With PBEsol ΔSCF on r2SCAN+rVV10 geometries, we obtain for an F atom (bonded to Si, and to Zr of the surface; F-Si 1.80 Å, F-surface Zr 2.22 Å) of intact adsorbed SiF4 on clean (-111) face of ZrO2 in the monoclinic phase (coverage 0.75 per nm²) (remark: its lab check passed, but had no case like this; at best metastable, as a reacted form is lower) a F 1s core-level binding energy (CLBE, from the surface's pre-adsorption vacuum level, aligned to one measured peak) of 690.54 eV.